Within PBEsol+D3(BJ), the (110) surface of tetragonal GeS2 in I-42d (9.8 Å film) (remark: doubtful: it includes the strain energy of another functional's geometry) is found to have an E_surf of 0.8 J m-2.
Within SevenNet-0+D3(BJ) (machine-learned potential), the (10-10) surface of wurtzite MgO in P63mc (14.3 Å film) is found to have an E_surf of 1.6 J m-2. As measured, MgO (Fm-3m) has a mean surface energy of 1.2 J/m² (approximate experimental value).
Within GGA-PBEsol, a (0001)-oriented Ir3Pt surface in P6_3/mmc, no. 194 (4.5 Å slab) is found to have an E_surf of 2.2 J m-2.
Within r2SCAN+rVV10, the (11-20) surface of Pd2BiSb in P-6m2 (4.2 Å film) (remark: doubtful: it includes the strain energy of another functional's geometry) is found to have an E_surf of 0.8 J m-2.
The (11-20) surface of TiCuAl3 in P3m1 (8.3 Å film) was studied in GGA-PBEsol, where its E_surf equals 1.4 J m-2.
a (001)-oriented α-NaHg surface (8.0 Å slab) was studied in PBEsol+D3(BJ) (remark: doubtful: it includes the strain energy of another functional's geometry), where its E_surf equals 0.7 J m-2.
a (0001)-oriented hexagonal zinc metatitanate surface (9.2 Å slab) was studied in GGA-PBEsol, where its E_surf equals 0.6 J m-2.
Within vdW-DF-C09, a (110)-oriented ScVSi4 surface in F222, no. 22 (4.2 Å slab) (remark: doubtful: it includes the strain energy of another functional's geometry) is found to have an E_surf of 1.8 J m-2.
Within GGA-PBE, a (010)-oriented WHfO4 surface in Pmmm, no. 47 (10.3 Å slab) (remark: doubtful: it includes the strain energy of another functional's geometry) is found to have an E_surf of 1.1 J m-2.
Within PBEsol+D3(BJ), a (10-10)-oriented InGaAlAs3 surface in P6_3mc, no. 186 (10.6 Å slab) (remark: doubtful: it includes the strain energy of another functional's geometry) is found to have an E_surf of 0.8 J m-2.
a (110)-oriented tetragonal silver gallium disulfide surface (4.1 Å slab) was studied in LDA (remark: doubtful: it includes the strain energy of another functional's geometry), where its E_surf equals 0.5 J m-2.
a (11-20)-oriented PbSnSe2 surface in R-3m, no. 166 (13.0 Å slab) was studied in r²SCAN, where its E_surf equals 0.2 J m-2.
Within GGA-PBE, a (010)-oriented Ga2AlAs3 surface in Imm2, no. 44 (12.2 Å slab) is found to have an E_surf of 0.6 J m-2.
Within LDA, the (100) surface of alpha-CdSO4 in Pmn21 (6.5 Å film) (remark: doubtful: it includes the strain energy of another functional's geometry) is found to have an E_surf of 0.6 J m-2.
Within GGA-PBEsol, a (001)-oriented B27 titanium monosilicide surface (9.9 Å slab) is found to have an E_surf of 2.7 J m-2.
Within GGA-PBE, a (010)-oriented Ba2Ge surface in Pnma, no. 62 (8.2 Å slab) is found to have an E_surf of 0.4 J m-2.
a (001)-oriented tetragonal tungsten silicide surface (15.7 Å slab) was studied in WC (remark: doubtful: it includes the strain energy of another functional's geometry), where its E_surf equals 2.7 J m-2.
a (110)-oriented GeSiO4 surface in I4_1md, no. 109 (4.3 Å slab) was studied in SCAN (remark: doubtful: it includes the strain energy of another functional's geometry), where its E_surf equals 1.2 J m-2.
a (001)-oriented Rb2CaH4 surface in I4/mmm, no. 139 (21.9 Å slab) was studied in r²SCAN (remark: doubtful: it includes the strain energy of another functional's geometry), where its E_surf equals 0.1 J m-2.
The (110) surface of RuRhAl2 in P4/mmm (6.3 Å film) was studied in PW91 (remark: doubtful: it includes the strain energy of another functional's geometry), where its E_surf equals 2.1 J m-2.
a (001)-oriented RbLiF2 surface in C2/c, no. 15 (11.6 Å slab) was studied in GGA-PBEsol, where its E_surf equals 0.4 J m-2.
a (11-20)-oriented NiPt surface in R-3m, no. 166 (5.4 Å slab) was studied in GGA-PBEsol, where its E_surf equals 2.4 J m-2.
Within r²SCAN, the (11-20) surface of Cd2Zn3S4Se in R3m (4.0 Å film) (remark: doubtful: it includes the strain energy of another functional's geometry) is found to have an E_surf of 0.4 J m-2.
a (110)-oriented zinc-blende niobium(III) nitride surface (11.8 Å slab) was studied in MACE-MPA-0 (machine-learned potential), where its E_surf equals 0.8 J m-2.
Within GGA-PBE, a (11-20)-oriented Nb2SC MAX phase surface (6.5 Å slab) (remark: doubtful: it includes the strain energy of another functional's geometry) is found to have an E_surf of 1.9 J m-2.
A (110)-oriented surface of niobium monophosphide (NbP) in I4_1md, no. 109 (3.5 Å slab) was studied in r²SCAN (remark: doubtful: it includes the strain energy of another functional's geometry), where its E_surf equals 2.1 J m-2.
The (10-10) surface of MgCd2O3 in P-3m1 (8.4 Å film) was studied in GGA-PBE, where its E_surf equals 1.6 J m-2.
Within MACE-MPA-0 (machine-learned potential), the (11-20) surface of CuZnSe2 in R3m (3.9 Å film) is found to have an E_surf of 0.2 J m-2.
Within r²SCAN, a (11-20)-oriented In3PAs2 surface in P3m1, no. 156 (8.5 Å slab) (remark: doubtful: it includes the strain energy of another functional's geometry) is found to have an E_surf of 0.6 J m-2.
Within LDA+U, a (111)-oriented surface of red copper oxide (Cu2O) in Pn-3m, no. 224 (5.0 Å slab) (remark: doubtful: it includes the strain energy of another functional's geometry) is found to have an E_surf of 1.1 J m-2.
a (100)-oriented PtNiGeSi surface in Pmn2_1, no. 31 (5.3 Å slab) was studied in GGA-PBEsol, where its E_surf equals 1.7 J m-2.
A (100)-oriented surface of titanium orthosilicate (TiSiO4) in Cmmm, no. 65 (9.4 Å slab) was studied in GGA-PBE, where its E_surf equals 0.7 J m-2.